Crystal  Symmetry  Case  Method  Remark  Result
SrBaGeSi<sub>3</sub>  Pnma, orthorhombic  -  the study of doping limits (r2SCAN, against HSE06's band edges)  -  n-type Fermi-level pinning position below the conduction band edge -0.47 eV
CaLa2PdO6  P21/c  -  r²SCAN  -  mean atomic volume 13.7 A^3/atom
Sc<sub>3</sub>TlO<sub>5</sub>  Pnma, orthorhombic  -  HSE06  -  magnetic moment per atom 0.00 μB/atom
YSr<sub>2</sub>S<sub>3</sub>  I4/mmm, tetragonal  -  r2SCAN+rVV10  -  E<sub>surf</sub> for the lowest-energy termination of the most easily formed face 0.57 J/m^2; work function of the most stable termination of the lowest-energy surface 1.28 eV
KNbSe2  P21/m  -  r2SCAN+rVV10  -  crystal density 5.24 g/cm3; E<sub>hull</sub> (compound itself excluded from the hull) 44 meV/atom; cohesive energy 4.44 eV/atom; total density of states (TDOS) at E<sub>F</sub> 0.27 per eV per atom
BaSb<sub>2</sub>Te<sub>4</sub>  R-3m, rhombohedral  -  r2SCAN+rVV10  -  crystal density 5.91 g/cm3; E<sub>hull</sub> (compound itself excluded from the hull) 96 meV/atom; cohesive energy 3.13 eV/atom
Mo3Ir3Ga  P63/m  -  r2SCAN+rVV10  -  crystal density 15.16 g/cm3; E<sub>hull</sub> (compound itself excluded from the hull) 152 meV/atom; cohesive energy 6.47 eV/atom; total density of states (TDOS) at E<sub>F</sub> 0.47 per eV per atom
TlCdHgNbZr<sub>4</sub>B<sub>8</sub>  P3m1, trigonal  -  r²SCAN  -  mean atomic volume 13.3 A^3/atom
NiSr<sub>2</sub>Si<sub>2</sub>  P2<sub>1</sub>/m, monoclinic  -  r²SCAN  -  mean atomic volume 25.6 A^3/atom
SnAu<sub>2</sub>BaSe<sub>4</sub>  C222<sub>1</sub>, orthorhombic  elements: metals  r²SCAN  -  minimum anti-site pair energy 1.63 eV
Ba8Sc3HfTa4O24  Pm-3m  neutral O vacancy  r²SCAN  -  M<sub>tot</sub>(with vacancy) − M<sub>tot</sub>(pristine) 0.00 μB
B15C24N13  P-6  -  r²SCAN  -  magnetic moment per atom 0.00 μB/atom
Mg<sub>4</sub>CuO<sub>5</sub>  C2/m, monoclinic  -  r2SCAN+U  -  bulk modulus B 166 GPa
NiMgLiSb  F-43m, cubic  (110) face  r²SCAN  on (110), nearest to Ni  ΔE‡_diss from H<sub>2</sub>(g) (r²SCAN) 0.13 eV
WNb<sub>11</sub>Ga<sub>3</sub>MnO<sub>36</sub>  P1, triclinic  -  r2SCANh  -  formation enthalpy -2.65 eV/atom
PtPa<sub>3</sub>  Pnma, orthorhombic  -  r²SCAN  -  formation enthalpy -0.41 eV/atom